Simulation summary

Calculations on an O atom (neighbours Ga at 1.99 Å (which has 5 O), In at 2.06 Å (4 O), In at 2.07 Å (5 O); 3.16 Å from the defect) at an O vacancy (charge 0; the missing O was bonded to 2 In, 1 Ga and 1 Zn; nearest metals Zn at 1.8 Å, In at 1.9 Å, In at 2.7 Å, Ga at 3.3 Å and Ga at 3.5 Å) in amorphous InGaZnO4 (cooled at 270 K/ps) with HSE06 on r²SCAN geometries (remark: such values missed their lab check; a learned potential made the glass; includes a lasting rearrangement of the glass) yield a quadrupole coupling C_Q of ¹⁷O of 5.81 MHz and a field-gradient asymmetry η of 0.38.